{"formula": "RbCa23BiZr3O32", "sg": "Amm2", "xc": "r2SCAN0", "energy of formation [eV per atom]": -3.12}
{"formula": "NbKrF7", "sg": "P2_1/c", "xc": "DD-RSH-CAM with spin-orbit coupling", "calculated excess of the least direct gap over the band gap by DD-RSH-CAM [eV]": 0.00}
{"formula": "CdAl4As2Se4", "sg": "C222", "case": "beryllium at the aluminum position", "xc": "r2SCAN+rVV10, against HSE06's band edges", "defect's donor level, below the conduction-band bottom [eV]": 2.33, "dopant acceptor level above the valence-band top [eV]": 0.48, "defect's deepest level, from the nearer band edge [eV]": 0.48}
{"formula": "Cs2ZnSnSe4", "sg": "P2/c", "xc": "r2SCAN+rVV10", "shear modulus [GPa]": 7, "Young's modulus [GPa]": 18}